* NH2 on clean NiSi(010) (Pnma setting, b the shortest axis), molecular adsorption, coverage 0.89 nm⁻²: r²SCAN+rVV10 (remark: the thin slab distorts; the surface is metastable, as it has a lower form) total Bader charge summed over the adsorbate atoms, net of nuclear charge -0.77 e, adsorbate-induced work function change -0.33 eV, modulus of the adsorbate's Hirshfeld-projected spin magnetic moment 0.00 μ_B
* the aqueous conversion of [Cu(C3H6NO3)(H2O)4]⁺ (octahedral, doublet, ligand bound by 1 amine N and 1 carboxyl O, protonated at alcohol O) to [Cu(C3H6NO3)(H2O)3]⁺ (square pyramidal, doublet, ligand bound by 1 amine N and 1 carboxyl O, protonated at alcohol O), balanced by liquid water; ligand, in any protonation state: L-serinate: ωB97M-V/SMD//B3LYP-D4 with no outer waters (remark: not checked against measurements) standard Gibbs free energy change at 25 °C 0.2 kJ mol⁻¹
* parallel bilayer of MoSi2N4 sliding from AbBcBbA BcCaCcB to AbBcBbA CaAbAaC stacking, sites labeled bottom to top, uppercase for anions and lowercase for cations: r²SCAN+rVV10 unit-cell parameter frozen at the single-layer value 2.891 angstrom
* amorphous InGaZnO4 of low density (5.53 g/cm³), In atom (neighbours O at 2.06, 2.07, 2.12, 2.22, 2.37 and 2.42 Å; nearest metal Zn at 2.96 Å; 4.57 Å from the defect) at an O vacancy (charge +1; the missing O was bonded to 3 In and 1 Ga; nearest metals In at 1.7 Å, Ga at 2.0 Å, In at 2.5 Å, In at 2.5 Å and Zn at 3.3 Å): LAK on r²SCAN geometries (remark: a learned potential made the glass; this form is never the stable one in HSE06) s-projected atomic spin population (PAW sphere) 0.002 electrons, on-site p spin magnetisation within the PAW radius 0.001 electrons, spin-up minus spin-down d occupation in the atom's PAW sphere 0.000 electrons
* Si(111), with one H on each top Si atom, etch step (*Si)SiI3 + I(g) → *Si• + SiI4(g) (I• breaking the last Si-Si back bond), 1.15 nm² cell: r²SCAN+rVV10 (remark: not checked against measurements; without the halogen atom's spin-orbit coupling) adsorption energy before reaction (negative if bound) -0.64 eV, reaction energy from the separated reactants to the separated products -0.30 eV
* RuF5···SiH4 precursor complex on the gas-phase silylation pathway to Ru(SiH3)F4 + HF, spin quartet: ωB97M-V//ωB97X-D3(BJ) (remark: not checked against measurements) enthalpy relative to the separated reactants at 298 K -68.7 kJ mol⁻¹
* Ge (Fd-3m) doped with 0.463 at.% substitutional Te (2.0×10²⁰ cm⁻³), neutral dopants on a regular lattice, r2SCAN cell of the dopant-free crystal: r2SCAN (remark: not checked against measurements) calculated ΔE_g from dopant-induced strain only -0.018 eV
* GaN(10-10) surface with each top-layer Ga capped by one NH2 and each top-layer N by one H, band of the symmetric N-H stretch of weakly hydrogen-bonded NH2 bonded to Ga (6 modes per cell), 1.0 nm² surface cell: r²SCAN+rVV10 intensity-weighted mean harmonic frequency 3390 cm⁻¹, harmonic freq. (deuterated, H → D) 2456 cm⁻¹
* reaction dmbd* → CH3C(CH)C(CH2)CH3* + H* on Ru(10-11), dmbd: 2,3-dimethylbutadiene: harmonic transition-state theory on rev-vdW-DF2 (remark: this method missed its lab check on barriers) log10 of the rate constant of the forward reaction in s⁻¹ at 200 °C 11.8, log10 of the rate constant of the forward reaction in s⁻¹ at 300 °C 12.0, log10 of the rate constant of the forward reaction in s⁻¹ at 400 °C 12.3, log10 of the reverse rate constant in s⁻¹ at 300 °C, per site at unit coverages 6.5, log10 of the reactive sticking coefficient at 300 °C 0.0
* amorphous TiO2 (4.1 OH per nm²) that has undergone O-H* + MoOF4 → O-MoOF3* + HF, H2 adsorbed, surface cell area 1.46 nm²: rev-vdW-DF2//r²SCAN+rVV10 (remark: not checked against measurements; one patch of a glass that a learned potential made; the reference surface relaxed to a lower form) adsorption energy of the intact molecule, negative when bound -0.10 eV
* dissociative attachment (e + BaCl → Ba + Cl⁻, gas phase): r²SCAN-D4//ωB97X-D3(BJ) (remark: not checked against measurements) E_th (thermochemical, 0 K) 1.47 eV
* Al3Ru2 [I4/mmm, no. 139], Cu incorporated on the Ru sublattice: RPBE + defect scattering theory (remark: not checked against measurements) isotropic average of the dilute-limit defect resistivity per at.% 17.8 μΩ cm per at.%